Formula	Symmetry	Functional	Result
Y6PtTe3S2	C2/m	r²SCAN+rVV10	Y 4d PDOS at EF (states/eV/Y atom) 0.49; Pt 5d PDOS at EF (states/eV/Pt atom) 0.10; Te 5s PDOS at EF (states/eV/Te atom) 0.005; Te 5p PDOS at EF (states/eV/Te atom) 0.073; S 3p PDOS at EF (states/eV/S atom) 0.040
NiCo2Hf2	Immm	DFT-r2SCAN	Hf 5d PDOS at EF (states/eV/Hf atom) 0.69; Co 3d PDOS at EF (states/eV/Co atom) 0.54; Ni 3d PDOS at EF (states/eV/Ni atom) 0.75
Mg5Pd6Sn	Cmmm	DFT-r2SCAN	Pd 4d PDOS at EF (states/eV/Pd atom) 0.21; Sn 5s PDOS at EF (states/eV/Sn atom) 0.095; Sn 5p PDOS at EF (states/eV/Sn atom) 0.61
Zn6La2Ge3	P-62m	DFT-r2SCAN	La 5d PDOS at EF (states/eV/La atom) 0.20; La 4f PDOS at EF (states/eV/La atom) 0.029; Zn 3d PDOS at EF (states/eV/Zn atom) 0.002; Ge 4s PDOS at EF (states/eV/Ge atom) 0.008; Ge 4p PDOS at EF (states/eV/Ge atom) 0.046